Calculated properties

* AlGa₃Sb₄ (Cm, no. 8): r2SCAN+D3(BJ) (remark: doubtful: it includes the strain energy of another functional's geometry) formation enthalpy -0.19 eV atom⁻¹
* bismuth selenochloride (BiSeCl) (Pnma, no. 62): DFT-PBE calculated band gap 1.61 eV
* SnGeRhVTe₆, ultrathin sheet, isotropic in-plane strain of +2.4%: PBEsol+U maximum atom-resolved spin moment 2.153 μ_B
* trigonal Te (P3221), +0.8% uniaxial strain along [11-20]: PET-OMat-S (machine-learned potential) (remark: doubtful: it relaxed to a cell whose proportions differ from the given one's by over 8%) elastic strain energy 0.090 meV atom⁻¹, axial stress under uniaxial loading (tensile positive) 0.104 GPa